Calculated properties

crystal, space group, system, method, remark, result
Bi2TaNbO8, P2/c, -, SevenNet-l3i5+D3(BJ) (machine-learned potential), -, lowest optical phonon frequency at Γ (imaginary shown as negative) 42.30 cm^-1
FeCoLiO₃, C2, -, DFT (PBEsol), doubtful: it relaxed to a cell whose proportions differ from the given one's by over 8%, highest spin moment of any atom 3.699 Bohr magnetons
Y6Ir4AgAu, I4/mmm, on the lattice of Y6Cu4AgAu, MACE-MPA-0 (machine-learned potential), -, Hill-averaged shear modulus GH 35.10 GPa; isotropic Young's modulus in the Voigt–Reuss–Hill (VRH) scheme 92.96 GPa; c11 144.2 GPa; c12 62.73 GPa; c13 66.76 GPa; c33 115.4 GPa
AuH₄WNTe₄, I4̄, at the lattice parameters of AgH₄WNTe₄, TPSSh, -, calculated lowest direct band-gap energy E_dir 1.332 eV
BaGe₄O₉, P321, "(112̄0) biaxial strain, ε = -1.6%", HSE06 hybrid DFT, -, calculated bandgap energy 5.28 eV
CaSrP2Te3Se3, P1, -, PET-MAD-S 1.6+D3(BJ) (machine-learned potential), without LO-TO splitting, ω_max(Γ) 446 cm^-1
Ag₆Au₂Mn, P1̄, uniaxial strain ε = +2% along [100], r2SCAN meta-GGA, -, density of electronic states g(E) within roughly 0.2 eV on either side of the Fermi level 0.298 states/eV per atom; electron spin polarization in an energy window around EF -13.47 %; highest spin moment of any atom 4.140 Bohr magnetons
CuAg₉, C2/m, external pressure of 8 GPa, GFN1-xTB (tight binding), -, volume 17.4 Å³ per atom
HgZn₂CdS₄, I4̄, -, PET-MAD-S 1.6 (machine-learned potential), -, volume 22.4 Å³ per atom
NbMo₃C₂N₂, R3̄m, -, PET-MAD-S 1.6 (machine-learned potential), without LO-TO splitting, ω_max(Γ) 553 cm^-1
CdH₁₂TeO₉, R3, -, PET-MAD-S 1.6 (machine-learned potential), -, volume 9.6 Å³ per atom
SnPb6Si, Amm2, -, HSE06 hybrid DFT, -, calculated bandgap energy 0.00 eV
Sn2SeTe, -, sheet, HSE06 hybrid DFT, -, ionization potential 4.16 eV
RbCl3, R-3m, -, vdW-DF-cx, -, heat of formation -1.28 eV atom⁻¹
NdRu2AsP, I4mm, on the lattice of LaRu2AsP, DFT (PBEsol), -, average nearest-neighbour interatomic distance 2.516 Å; mean Nd-site bond distance (CN = 22) 3.481 Å
InAlCuAgTe₄, I4̄, -, DFT (PBEsol), -, c33 67.53 GPa; c44 26.11 GPa; ν (Hill average) 0.334; vL (polycrystal) 3.652 km s⁻¹; aggregate shear-wave velocity VS 1.822 km s⁻¹; Debye characteristic temperature from elastic data 196.7 K
BaSr₄S₅, I4/mmm, -, DFT (PBEsol), -, calculated bandgap energy 2.14 eV
C₉H₆FNO₃Se, P1̄, -, rVV10, without LO-TO splitting, ω_max(Γ) 3186 cm^-1
Co₇V₃, C2/m, "(100) biaxial strain, ε = +0.5%", MEAM (force field), -, energy relative to the unstrained structure 0.460 meV/atom; mean biaxial stress (tension positive) 1.308 GPa
Ni₄MnSc, F4̄3m, -, DFT (PBEsol), -, volume 12.4 Å³ per atom
ZnPbSSe, R3m, external pressure of 1 GPa, rev-vdW-DF2, -, effective mass of electrons 0.59 m_0
HfNi3, Pmmn, -, SevenNet-l3i5 (machine-learned potential), without LO-TO splitting, ω_max(Γ) 243 cm^-1
BiS₂, C2/m, uniaxial strain ε = -0.8% along [001], r2SCAN+D3(BJ), -, calculated lowest direct band-gap energy E_dir 1.573 eV
Li₈Pt, I4/mmm, "(001) biaxial strain, ε = -2.4%", SCAN+rVV10, -, density of electronic states g(E) within roughly 0.2 eV on either side of the Fermi level 0.384 states/eV per atom